Simulation summary

[ωB97M-V//ωB97X-D3(BJ)] gas-phase dissociation SnMe2(NH2)⁺ → SnMe2 + NH2⁺ (remark: not checked against measurements): dissociation energy D_0 = 7.03 eV
[ωB97M-V//ωB97X-D3(BJ)] gas-phase dissociation WO2Et2⁻ → W(O)Et2 + O⁻ (remark: not checked against measurements; a ground state's spin is unsure): dissociation energy D_0 = 7.41 eV
[ωB97M-V//ωB97X-D3(BJ)] F atom loss from gas-phase WF2(OH)⁻ to give WF(OH)⁻ (remark: not checked against measurements): dissociation energy D_0 = 5.57 eV
[ωB97M-V//ωB97X-D3(BJ)] gas-phase dissociation InCl3(NCMe)⁻ (in loosely held pieces) → InCl3⁻ + MeCN, NCMe: acetonitrile (remark: not checked against measurements): dissociation energy D_0 = 0.50 eV
[ωB97M-V//ωB97X-D3(BJ)] the gas-phase dissociation AgCl(CO)⁺ → Ag(CO) + Cl⁺ (remark: not checked against measurements): dissociation energy D_0 = 7.49 eV
[ωB97M-V//ωB97X-D3(BJ)] gas-phase dissociation InCl2(NEtMe)⁺ → InCl(NEtMe) + Cl⁺ (remark: not checked against measurements; the ion is at best metastable): dissociation energy D_0 = 8.79 eV
[ωB97M-V//ωB97X-D3(BJ)] the gas-phase dissociation CF3SF5⁺ (in loosely held pieces) → SF5⁺ + CF3, parent molecule: trifluoromethylsulfur pentafluoride (remark: not checked against measurements): dissociation energy D_0 = 2.14 eV
[ωB97M-V//ωB97X-D3(BJ)] gas-phase dissociation TiCl3(NMe2)⁺ → TiCl2(NMe2) + Cl⁺ (remark: not checked against measurements): dissociation energy D_0 = 8.18 eV
[ωB97M-V//ωB97X-D3(BJ)] gas-phase dissociation Sn(SiH3)2⁺ (rearranged) → Sn(SiH3) + SiH3⁺ (remark: not checked against measurements): dissociation energy D_0 = 2.82 eV
[ωB97M-V//ωB97X-D3(BJ)] gas-phase fragmentation of precursor ion CO(OH)2⁺ to product ion HOCO⁺ and neutral OH, parent molecule: carbonic acid (remark: not checked against measurements): dissociation energy D_0 = 1.71 eV
[ωB97M-V//ωB97X-D3(BJ)] the gas-phase dissociation Si2H5Cl⁺ → SiH3SiHCl + H⁺, parent molecule: chlorodisilane (remark: not checked against measurements): dissociation energy D_0 = 7.67 eV
[ωB97M-V//ωB97X-D3(BJ)] gas-phase dissociation HfCl4(NMe3)⁻ → HfCl4⁻ + NMe3 (remark: not checked against measurements): dissociation energy D_0 = 0.62 eV
[ωB97M-V//ωB97X-D3(BJ)] gas-phase dissociation BF3(SMe2)⁺ (in loosely held pieces) → BF3⁺ + Me2S (remark: not checked against measurements; unsure, as CCSD(T) disagrees): dissociation energy D_0 = 6.81 eV
[ωB97M-V//ωB97X-D3(BJ)] Cl atom loss from gas-phase SiHClBr⁻ to give SiHBr⁻ (remark: not checked against measurements): dissociation energy D_0 = 4.58 eV
[ωB97M-V//ωB97X-D3(BJ)] gas-phase dissociation Ti(NEtMe)⁺ (rearranged) → Ti⁺ + NEtMe (remark: not checked against measurements; unsure, as CCSD(T) disagrees): dissociation energy D_0 = 3.70 eV
[ωB97M-V//ωB97X-D3(BJ)] gas-phase reaction ReO2(OH)⁻ → ReO2⁻ + OH (remark: not checked against measurements): dissociation energy D_0 = 4.52 eV
[ωB97M-V//ωB97X-D3(BJ)] fragmentation of gaseous BCl(NH2)⁺ to B(NH2)⁺ and a neutral Cl atom (remark: not checked against measurements): dissociation energy D_0 = 5.98 eV
[ωB97M-V//ωB97X-D3(BJ)] the gas-phase dissociation In(NHMe)⁺ → In + NHMe⁺ (rearranged) (remark: not checked against measurements): dissociation energy D_0 = 1.36 eV
[ωB97M-V//ωB97X-D3(BJ)] gas-phase dissociation GeH2(NMe2)⁺ → GeH2 + NMe2⁺ (remark: not checked against measurements; a ground state's spin is unsure; the ion is taken intact, though it has a lower isomer): dissociation energy D_0 = 4.37 eV
[ωB97M-V//ωB97X-D3(BJ)] fragmentation of gaseous WCl2Br2⁺ to WCl2Br⁺ and a neutral Br atom (remark: not checked against measurements; a ground state's spin is unsure): dissociation energy D_0 = 3.23 eV
[ωB97M-V//ωB97X-D3(BJ)] the gas-phase dissociation AsHMe⁺ → AsMe + H⁺ (remark: not checked against measurements): dissociation energy D_0 = 7.92 eV
[ωB97M-V//ωB97X-D3(BJ)] Cl⁺ elimination from SnClI2⁺ in vacuum to yield SnI2 (remark: not checked against measurements): dissociation energy D_0 = 7.13 eV
[ωB97M-V//ωB97X-D3(BJ)] fragmentation of gaseous WO2Cl⁺ to WOCl⁺ and a neutral O atom (remark: not checked against measurements): dissociation energy D_0 = 5.93 eV
[ωB97M-V//ωB97X-D3(BJ)] the gas-phase dissociation TaCl3(NMe2)⁻ → TaCl3⁻ + NMe2 (remark: not checked against measurements; a ground state's spin is unsure; spin-contaminated): dissociation energy D_0 = 3.57 eV